According to rev-vdW-DF2, the (011) facet of RhSi (rhodium silicide) (Pnma, #62) (outer planes as cut: Rh2/Si2/Si2/Rh2 at depths of 0.0/0.7/1.8/2.5 Å, axes: 5.6 × 3.1 × 6.4 Å) (remark: not checked against measurements) has a surface energy of 2.47 J/m2. At the r2SCAN+rVV10 on rescaled rev-vdW-DF2 geometries level, O_Mo in Mo3Si(110) (Si-terminated, site depth 4.1 Å) (O relaxes off the site) (remark: the same calculation in rev-vdW-DF2 missed its lab check on pure metals) shows a substitution energy (O taken from gaseous H2O minus H2, Mo returned to solid Mo) of 2.95 eV.